Crystal & Symmetry & Case & Functional & Remark & Result \\
\hline
TiWIr2 & No. 123 & - & PBEsol & - & enthalpy of formation -0.5 eV atom⁻¹ \\
fluorite-type PtSn2 & - & - & PET-OMAD-S (machine-learned potential) & - & modulus of rigidity (Hill average) 14.30 GPa; Young's modulus E in the Hill approximation 40.81 GPa; elastic tensor component C11 122.8 GPa; elastic tensor component C12 77.65 GPa; elastic tensor component C44 10.46 GPa \\
CoCu3 & No. 65 & - & LAK & doubtful: it includes the strain energy of another functional's geometry & enthalpy of formation 0.1 eV atom⁻¹ \\
HgSbSeS2 & - & sheet & PBE & - & electron affinity (EA) 4.8 eV \\